Calculated properties

Within r2SCAN, AgAm5S8 in I-4 is found to have a calculated band gap with spin-orbit coupling of 0.00 eV.

Within r2SCAN, K₃AcNb₂O₈ in P3̄m1 is found to have a volume of 19.6 Å³ per atom.